We ran r2SCAN+rVV10 on the Nb2O5(111)–Pd(001) interface (remark: this method failed a lab check: a work of adhesion's change between two substrates) and found that its reversible work per unit area to separate the interface into two free surfaces is 1.13 J/m², its min(W_sep, 2γ_metal) is 1.13 J/m² and its contact angle θ is 117 degrees.
When Pnma YScO3(110) on Pmc21 AlGaN2(100) [wurtzite (11-20)] is calculated with r2SCAN+rVV10, the work per unit area to separate the interface into two free surfaces is 2.66 J/m², the shortest interatomic distance across the interface is 1.77 Å and the interface dipole is -1.96 eV.
We ran r2SCAN+rVV10 on the TiO2-terminated SrTiO3(001)–TiAl(101) interface (remark: this method failed a lab check: a work of adhesion's change between two substrates) and found that its reversible work per unit area to separate the interface into two free surfaces is 2.05 J/m², its min(W_sep, 2γ_metal) is 2.05 J/m² and its contact angle θ is 90 degrees.
We ran r2SCAN+rVV10 on a film of cubic ScB12(111) on orthorhombic RuB2(100) and found that its work per unit area to separate the interface into two free surfaces is 4.34 J/m², its shortest interatomic distance across the interface is 1.77 Å and its V_CPD is 0.68 eV.